Simulation summary

Sc2TaC2 [P-3m1] was studied in DFT-r2SCAN, where its atomic volume equals 14.4 A^3/atom.

Within r²SCAN, intrinsic part, bands filled at 300 K, SrGaGe [P6_3/mmc] is found to have a spin Hall conductivity σ_SH from the r2SCAN meta-GGA of 17 ħ/e S/cm.

Within G0W0 with spin-orbit coupling, ordered Ga0.75Al0.25N [Pmn2_1] is found to have a calculated band-gap energy of 4.19 eV. Experimentally, Ga0.75Al0.25N (alloy, amorphous) has an optical gap of 4.1 eV (film, from transmission cutoff near 300 nm, UV-visible transmission).

Within DFT-r2SCAN, ordered CuAlTe1.5S0.5 [C2] is found to have a lattice thermal conductivity along the a axis at 300 K from the Boltzmann transport equation with r2SCAN of 7.43 W/m-K, a κ_ph(300 K) parallel to b from the Peierls–Boltzmann equation at the r²SCAN level of 6.26 W/m-K, a lattice thermal conductivity along the c axis at 300 K (BTE, r2SCAN) of 6.87 W/m-K, a MFP below which phonons contribute 50% of κ_lat at 300 K (r²SCAN, BTE) of 162.0 nm, a r2SCAN-BTE orientationally averaged lattice thermal conductivity at 300 K in the isotopically pure limit of 7.02 W/m-K and a r2SCAN BTE 4ph share of heat-carrying phonon scattering at T = 300 K of 12.3 %.

A (310) slab of Na2PdP [Cmcm] was studied in DFT-PBEsol, where its surface formation energy equals 0.55 J m-2.

hexagonal La2O2S [P-3m1] was studied in DD-RSH-CAM with spin-orbit coupling, where its calculated band-gap energy equals 4.70 eV.

Within DFT-r2SCAN, Ca3GaAs3 [Pnma] is found to have a ρ of 4.01 g/cm³, an energy relative to competing phases of -22 meV/atom and a cohesive energy per atom of 3.73 eV per atom. In the lab, it shows a density of 4.02 g/cm³ (orthorhombic, calculated from X-ray cell).

BiSb3S6 [P2_1/m] (donors: 5, acceptors: 5, bias: 0.3) was studied in Kwant, on bands from HSE06 with spin-orbit coupling (remark: or less), where its peak forward tunneling current density equals -6 log₁₀ of A/cm².

Within DFT-r2SCAN, KLaSiSe4 [P2_1] is found to have a bulk modulus of 20 GPa.

Within r²SCAN, from the optical spectrum, Er3RuC4 [Immm] is found to have a plasma frequency of the conduction electrons of 3.36 eV.

Within a calculation of effective masses (r²SCAN on HSE06's structure, without spin-orbit coupling), MgHgTe2 [R3m] is found to have a lightest principal electron mass of 0.06 m_e, a heaviest principal electron mass of 0.12 m_e, an electron density-of-states effective mass of 0.07 m_e, an energy separation to the next conduction band at the CBM of 2.18 eV, a smallest vertical gap to the next band up among states near the conduction band edge of 2.11 eV and a splitting between the spin-up and spin-down conduction band minima of 0.00 eV.

Within r²SCAN+rVV10, CaY3In4 [R-3m] is found to have a bulk modulus of 58 GPa.

Within r²SCAN+U, Li4Fe2Si3O10 [C2/c] is found to have a ρ of 3.08 g/cm³ and an energy relative to competing phases of 24 meV/atom.

Within a calculation of effective masses (r²SCAN on HSE06's structure, without spin-orbit coupling), Ca4Bi2O [I4/mmm] is found to have a mean hole effective mass m_h* of 0.37 m_e, a smallest principal effective mass of holes of 0.30 m_e, a highest hole effective mass in any crystal direction of 0.66 m_e, a hole density-of-states effective mass of 0.69 m_e, a separation ΔE between the top valence band and the next lower band at the hole band edge of 0.00 eV and a minimum VB1–VB2 splitting over states near the VBM of 0.00 eV.

A (10-10) slab of Hf6C [P-31m] was studied in DFT-r2SCAN, where its surface formation energy equals 1.82 J m-2.

Sc4PdZn3 [Im-3m] was studied in DFT-r2SCAN, where its bulk modulus equals 92 GPa.